{"compound": "W(110) (bare) against a-Si3N4 terminated by NH2 at 4.3 per nm² and NH at 4.3 per nm²", "system": "initial uptake of tetrakis(tert-butoxo)hafnium after the inhibitor acetic acid (100 Pa; a layer with a one-molecule gap in each cell wherever it stays), precursor partial pressure 10 Pa", "method": "transition-state theory on rev-vdW-DF2//r²SCAN+rVV10 (no better than guessing on published processes)", "remark": "this method missed its lab check on sticking probabilities; first steps on ideal surfaces, not a film's selectivity; one patch of a glass that a learned potential made; the slab has a lower form; this approach missed its lab check on selectivity; uptake on W(110) is rough", "log10 of the relative uptake rate on W(110) versus Si3N4 at 150 °C": -16.5, "log10 of the relative uptake rate on W(110) versus Si3N4 at 250 °C": -13.1, "log10 of the relative uptake rate on W(110) versus Si3N4 at 350 °C": -11.1}